Formula & Case & Method & Remark & Q$_{Bader}$(Yb), mean [e] & Q$_{Bader}$(Hf), mean [e] & Q$_{Bader}$(Zr), mean [e] & Q$_{Bader}$(O), mean [e] \\
\hline
Yb-substituted polar orthorhombic Hf$_{0.5}$Zr$_{0.5}$O$_{2}$ with Yb on 18.8% of cation sites and 4.69% of the O sites vacant to compensate it & relaxed lattice parameters and positions (zero stress), one Hf$_{13}$Zr$_{13}$Yb$_{6}$O$_{61}$ SQS, no configurational averaging & r²SCAN+rVV10 & the polar phase is strongly distorted & 2.22 & 2.72 & 2.68 & -1.37 \\